[DFT-PBEsol] In₂Ga₂Al₃N₇ (indium gallium aluminum nitride) (No. 160) (remark: doubtful): average electronic part of the relative permittivity = 6.307, Tr(κL)/3 at room temperature = 63.49 W/m-K, phonon thermal conductivity κph in the plane normal to c at room temperature = 81.67 W/m-K, c-axis component of the lattice thermal conductivity tensor at room temperature = 27.14 W/m-K, mean phonon thermal conductivity κph at room temperature, excluding phonon-isotope scattering = 66.88 W/m-K, directionally averaged long-wavelength refractive index = 2.511
[DD-r2SCANH] KTaAs2 (I-42d), -0.8% biaxial strain in the (001) plane: theoretical minimum direct band gap = 1.136 eV
[r2SCAN+D3(BJ)] ZrSHCl (No. 160): average volume per atom = 17 Å³ per atom
[DFT-HSE06] ZnCd₂S₂Te (No. 156): minimum optical phonon frequency ω_min at the Γ point (imaginary modes negative) = 34.72 cm⁻¹
[DFT-PBEsol] Pd₃S (palladium sulfide) (No. 63): theoretical bandgap energy = 0.0 eV
[DFT-r2SCAN] Ti-Ir-Co-In compound TiIrCoIn (No. 216): average volume per atom = 15 Å³ per atom
[r2SCAN+D4] RbKNa₄H₆ (rubidium potassium sodium hydride) (No. 12): average volume per atom = 18 Å³ per atom
[SCAN] Ba6SnS8 (Fm-3m): CBM effective mass = 0.42 m0
[DFT-r2SCAN] Zr-Ta-W-Mo compound ZrTaWMo (No. 6): average volume per atom = 18 Å³ per atom
[WC] ScPdCuGe₂ (scandium palladium copper germanide) (No. 119): theoretical bandgap energy = 0.0 eV
[DFT-PBEsol] Rh-Sn-Pb compound Rh₂Sn₃Pb (No. 42): ΔHf = -0.4 eV atom⁻¹
[WC] CaAuInGa (C2/m) (remark: doubtful: it includes the strain energy of another functional's geometry): ΔHf = -0.6 eV atom⁻¹
[PET-OMat-S (machine-learned potential)] V-Pb compound V₂Pb (No. 139) (remark: without LO-TO splitting): highest optical phonon frequency at Γ = 263 cm⁻¹
[r2SCAN+SOC] HfZrTaCu (I4/mmm): density of states within about 0.4 eV of the Fermi energy = 0.864 states/eV per atom
[DFT-PBEsol] Mn-Ni compound MnNi₅ (No. 65) (remark: without LO-TO splitting): highest optical phonon frequency at Γ = 292 cm⁻¹
[BEEF-vdW] Y4Si3Ge5 (C2): ΔHf = -0.5 eV atom⁻¹